DFT results

Hhfac adsorbed on Rh(211), Hhfac: hexafluoroacetylacetone (enol)
functional: rev-vdW-DF2
shortest O–Rh bond length between adsorbate and surface: 2.10 Å
shortest C–Rh bond length between adsorbate and surface: 2.12 Å
longest O–C bond in the adsorbed species: 1.40 Å
longest C–C bond in the adsorbed species: 1.53 Å
longest C–F bond in the adsorbed species: 1.37 Å